alpha-Al2O3 [R-3c], Os on Al's site, charge -2, spin 1/2, about C1 symmetry, nucleus: O with 3 Al at 1.74 to 1.89 Å and 1 Os at 2.39 Å, 2.39 Å from the atom with the most spin by HSE06 (remark: this charge is never the stable one) → ¹⁷O A-tensor eigenvalue of smallest magnitude -127 MHz, ¹⁷O HFC principal value Aii (second largest in magnitude) -127 MHz, oxygen-17 hyperfine interaction tensor eigenvalue farthest from zero -190 MHz, core correction A1c to the ¹⁷O Fermi-contact hyperfine coupling 15.5 MHz
monoclinic HfO2 [P21/c, No. 14], Ta_Hf–Sr_Hf complex, charge 0, spin 1/2, about C1 symmetry, nucleus: O with 1 O at 2.08 Å and 4 Hf at 2.19 to 2.46 Å, 2.08 Å from the atom with the most spin by HSE06 → ¹⁷O A-tensor eigenvalue of smallest magnitude -11.7 MHz, ¹⁷O HFC principal value Aii (second largest in magnitude) -12.8 MHz, oxygen-17 hyperfine interaction tensor eigenvalue farthest from zero -219 MHz, core correction A1c to the ¹⁷O Fermi-contact hyperfine coupling 59.1 MHz